Calculations on Cr substituting for N in free-standing single-layer h-BN with HSE06 (remark: such sites, shapes and spins missed their lab check) yield a separation between the Cr atom and its closest neighbour, B, for q = 0 of 2.17 Å, a Bader partial charge on the Cr atom, cell charge 0 of 0.43 e, a net spin magnetic moment (q = -1) of 2 μ_B, a separation between the Cr atom and its closest neighbour, B, for q = -1 of 2.03 Å and a Bader partial charge on the Cr atom, cell charge -1 of 0.27 e.